First-principles data

Calculations on Mn3Ga2Al2 (space group C2/m) with r²SCAN+DMFT at 600 K with a fixed double counting yield a magnetic-ion share of the DMFT DOS at the gap edge where that share is smaller (0 if gapless or if a wide band sets the gap) of 0.00 %.
With r2SCAN, we obtain for tetragonal Ti4PdZn (space group P4/mmm) a volume per atom of 16.0 A^3/atom.